* orthorhombic MgZn4O5 in Immm, orthorhombic: DFT-HSE06 unit-cell parameter a 3.015 Å, unit-cell edge length b 4.258 Å, unit cell dimension c 15.06 Å, crystallographic density D_x 6.282 g/cc, mean nearest-neighbour distance 2.123 Å, min. internuclear distance 2.107 Å
* SrCa2Zn2, (100)-cut slab, ~9 Å thick, indexed on the ordered crystal's axes: DFT-PBEsol unit-cell parameter a 4.229 Å, unit-cell edge length b 16.27 Å, mean nearest-neighbour distance 2.915 Å, height difference Δz between the highest and lowest atoms 6.967 Å
* Sc4Rh7Ge6 in Im-3m, Ga substituting for Ge, 1 in 12: DFT-r2SCAN unit-cell parameter a 8.124 Å, avg. dopant–NN distance (5 neighbors) 2.564 Å, relative variation of the volume per atom 0.050 %
* orthorhombic Ca2MgSe3 in Immm, orthorhombic, As-for-Se substitution (site 2 of 2), sublattice concentration 1/15: DFT-r2SCAN unit-cell parameter a 4.112 Å, unit-cell edge length b 5.863 Å, unit cell dimension c 12.14 Å, avg. dopant–NN distance (6 neighbors) 2.925 Å, relative variation of the volume per atom 0.398 %
* beta-MoGe2 in I4/mmm, tetragonal, Cd-for-Ge substitution, sublattice concentration 1/18: DFT-r2SCAN unit-cell parameter a 3.324 Å, unit cell dimension c 8.297 Å, avg. dopant–NN distance (10 neighbors) 2.786 Å, relative variation of the volume per atom 1.555 %
* Ba3ZrRu2O9 in P63/mmc, Pb substituting for Ru, 1 in 4: DFT-r2SCAN unit-cell parameter a 5.857 Å, unit cell dimension c 14.62 Å, avg. dopant–NN distance (6 neighbors) 2.165 Å, relative variation of the volume per atom 4.327 %
* Co4GaAl3 in Pmmm, Ge substituting for Al (site 2 of 2), 1 in 12: DFT-r2SCAN unit-cell parameter a 2.836 Å, unit-cell edge length b 3.999 Å, unit cell dimension c 7.995 Å, avg. dopant–NN distance (8 neighbors) 2.422 Å, relative variation of the volume per atom 0.180 %
* monoclinic Na2MgIrO4 in P2/m, monoclinic: DFT-r2SCAN unit-cell parameter a 5.239 Å, unit-cell edge length b 3.132 Å, unit cell dimension c 5.541 Å
* monoclinic Na2CoSnO4 in P2/m, monoclinic, Sb-for-Sn substitution, sublattice concentration 1/4: DFT-r2SCAN unit-cell parameter a 5.481 Å, unit-cell edge length b 3.114 Å, unit cell dimension c 5.660 Å, avg. dopant–NN distance (6 neighbors) 2.024 Å, relative variation of the volume per atom 0.369 %
* Zr5GaSn3 in P63/mcm, As substituting for Sn, 1 in 12: DFT-r2SCAN unit-cell parameter a 8.662 Å, unit cell dimension c 5.873 Å, avg. dopant–NN distance (9 neighbors) 2.965 Å, relative variation of the volume per atom -1.107 %
* orthorhombic Pd8AuZn2 in Immm, orthorhombic, Al-for-Zn substitution, sublattice concentration 1/6: DFT-PBEsol unit-cell parameter a 4.042 Å, unit-cell edge length b 6.833 Å, unit cell dimension c 11.89 Å, avg. dopant–NN distance (10 neighbors) 2.602 Å, relative variation of the volume per atom -0.001 %
* scrutinyite (PbO2), Zn-for-Pb substitution, sublattice concentration 1/8: DFT-r2SCAN unit-cell parameter a 4.908 Å, unit-cell edge length b 6.032 Å, unit cell dimension c 5.453 Å, avg. dopant–NN distance (6 neighbors) 2.062 Å, relative variation of the volume per atom -1.851 %
* K4ZnSb2 in R-3m: DFT-r2SCAN unit-cell parameter a 6.002 Å, unit cell dimension c 28.82 Å, crystallographic density D_x 2.578 g/cc, mean nearest-neighbour distance 3.108 Å, min. internuclear distance 2.472 Å
* cubic PdAl in P2_13, cubic, Cd-for-Pd substitution, sublattice concentration 1/32: DFT-r2SCAN unit-cell parameter a 4.877 Å, avg. dopant–NN distance (13 neighbors) 2.847 Å, relative variation of the volume per atom 0.748 %
* rhombohedral Sc4RuZnGa2 in R-3m, rhombohedral, Au-for-Ru substitution, sublattice concentration 1/4: DFT-r2SCAN unit-cell parameter a 4.682 Å, unit cell dimension c 22.91 Å, avg. dopant–NN distance (8 neighbors) 2.892 Å, relative variation of the volume per atom 1.427 %
* monoclinic Rh2Co3Ni in C2/m, monoclinic: DFT-PBEsol unit-cell parameter a 8.378 Å, unit-cell edge length b 2.573 Å, unit cell dimension c 7.121 Å, crystallographic density D_x 10.49 g/cc, mean nearest-neighbour distance 2.487 Å, mean Ni–neighbor distance (12 nearest neighbors) 2.576 Å
* In2AlAsSb2 in Pm: DFT-r2SCAN unit-cell parameter a 7.663 Å, unit-cell edge length b 4.428 Å, unit cell dimension c 10.83 Å
* CsTlTe in P3m1, Zn substituting for Tl, 1 in 9: DFT-r2SCAN unit-cell parameter a 4.925 Å, unit cell dimension c 6.483 Å, avg. dopant–NN distance (3 neighbors) 2.667 Å, relative variation of the volume per atom -2.136 %
* tetragonal Sr3Ni4Cu4 in I-42m, tetragonal, Cd-for-Cu substitution, sublattice concentration 1/12: DFT-r2SCAN unit-cell parameter a 7.432 Å, unit cell dimension c 7.430 Å, avg. dopant–NN distance (4 neighbors) 2.589 Å, relative variation of the volume per atom 1.807 %
* Sr2PdAg3Zn4 in P-4m2, Hg substituting for Zn (site 1 of 3), 12.5% Hg: DFT-r2SCAN unit-cell parameter a 4.497 Å, unit cell dimension c 10.67 Å, relative variation of the volume per atom 1.789 %
* cubic PdSe2 in Pa-3, cubic, Nb-for-Pd substitution, sublattice concentration 1/8: DFT-r2SCAN unit-cell parameter a 6.238 Å, avg. dopant–NN distance (6 neighbors) 2.578 Å, relative variation of the volume per atom 0.050 %
* ilmenite-type CaSnO3, Co-for-Sn substitution, sublattice concentration 1/8: DFT-HSE06 unit-cell parameter a 5.467 Å, unit cell dimension c 15.27 Å, avg. dopant–NN distance (6 neighbors) 1.998 Å, relative variation of the volume per atom -1.304 %
* wurtz-stannite MgCu2SiS4, W-for-Cu substitution, sublattice concentration 1/8: DFT-HSE06 unit-cell parameter a 7.671 Å, unit-cell edge length b 6.463 Å, unit cell dimension c 6.159 Å, avg. dopant–NN distance (4 neighbors) 2.364 Å, relative variation of the volume per atom 0.575 %
* rhombohedral Sc2In2GaN5 in R3m, rhombohedral: DFT-r2SCAN unit-cell parameter a 3.204 Å, unit cell dimension c 38.94 Å